Computed values

polar orthorhombic (Pca21) ZrO2 with Gd on 6.25% of the cation sites, Ge on 3.12% of the cation sites and compensating vacancies on 1.56% of the O sites, stress-free, one quasi-random Zr29Gd2GeO63 cell, uniform polarization reversal with the polar and spacer layers swapping roles
functional: LDA
remark: the same calculation in r2SCAN+rVV10 missed its lab check; real films switch at far lower fields
intrinsic coercive field from the maximum slope of the switching path, forward: 12.3 MV/cm
ideal coercive field from the steepest point of the switching energy profile, backward: 9.0 MV/cm

loss of one F atom from adsorbed SiHF<sub>2</sub> to the surface, forming SiHF* and F*, on Si-terminated TaSi<sub>2</sub>(10-12)
functional: harmonic transition-state theory on r2SCAN+rVV10//rev-vdW-DF2
remark: the same calculation in rev-vdW-DF2 missed its lab check on barriers; the surface itself rearranges
decadic logarithm of the forward rate coefficient in s⁻¹ at 200 °C: 9.6
decadic logarithm of the forward rate coefficient in s⁻¹ at 300 °C: 10.1
decadic logarithm of the forward rate coefficient in s⁻¹ at 400 °C: 10.5
base-10 logarithm of the per-site reverse rate constant in s⁻¹ at 300 °C and unit coverages: 10.2

the reaction cyclo[C(CC)CHCHCHCHCH]* + O* → cyclo[C(CC)CCHCHCHCH]* + OH* on Ru(10-15)
functional: rev-vdW-DF2
remark: not checked against measurements
reaction energy with each species adsorbed separately: 0.43 eV

OSG network (SiCOH) of composition Si<sub>30</sub>C<sub>10</sub>O<sub>55</sub>H<sub>30</sub> with a third as many CH3 groups as silicon atoms, reaction Si-CH3 + HCl → Si-Cl + CH4 of one molecule with one Si-CH3 bond, single typical site: bond length 1.83 Å, Si under attack with 3 O and 1 C neighbors, departing C with 3 H and 1 Si neighbors and angles to the bond of 110°, 110° and 112°
functional: transition-state theory on r2SCAN+rVV10
remark: not checked against measurements; the glass is a bond-switching model; may be several orders of magnitude too high; no tunnelling or back reaction
decadic logarithm of the rate coefficient in s⁻¹ for a molecule in the site neighbouring the bond at 25 °C: -17.8
log10 of the number of reactions per bond per second at 25 °C when equilibrated with the gas at 1 bar: -24.3

Si substituting for Mo at the Σ9 (114)[1-10] symmetric tilt grain boundary in bcc Mo, one Si atom per 0.21 nm² of GB area, tension normal to the GB at 0 K, lateral lattice parameters fixed, 36-site bicrystal, minimum width 4.5 Å, GB spacing 14 Å, strain relative to the length of the clean bicrystal
functional: r²SCAN
distance between the Mo-Mo neighbours that the load stretches most (at the highest stress): 4.33 Å
radius of the largest void, to the nearest nucleus (at the highest stress): 2.4 Å
largest lateral slip between neighbouring atoms (at the highest stress): 0.1 Å

TiO<sub>2</sub> (rutile phase, 8-f.u. supercell, 6 Ti replaced with Sn), single quasi-random configuration, monoclinic Cm, ideal rutile axes a ≤ b, monodomain at 0 K, cell clamped at its zero-stress dimensions
functional: PBEsol
remark: the same calculation in r2SCAN+rVV10 missed its lab check; functionals disagree over twofold along one direction; functionals disagree on whether it's polar; undoped rutile TiO2 comes out much too soft
average total (electronic + ionic) dielectric constant: 27.2
static ε<sub>r</sub> (E ∥ a): 32.0
b-axis static dielectric constant: 32.0
c-axis static dielectric constant: 17.6

Hf(NMe2)4 adsorbed on W(110), with half a layer of O in threefold hollows (2×1), intact molecule, surface coverage 0.88 nm^-2
functional: vdW-DF2
remark: partly dissociated, with a bond stretched by over 18%; at best metastable, as a reacted form is lower in r2SCAN+rVV10
shortest Hf-O bond length between adsorbate and surface: 2.28 angstrom

H<sub>2</sub>PO<sub>4</sub>⁻-assisted Si–O hydrolysis step in the aqueous etching of SiO<sub>2</sub> (modeled by the SiF<sub>3</sub>-OSi(OH)<sub>3</sub> cluster), 3 additional explicit water molecules, 1 M etchant, associative mechanism, second alternative to the lowest pathway found
functional: LC-ωPBE-D3(BJ)/SMD//B3LYP-D4
remark: this method missed its lab check; the vibrations don't confirm a saddle
Gibbs free energy of activation ΔG‡ at 25 °C for the greatest climb from the reactants or any previously reached minimum: 55.9 kJ mol⁻¹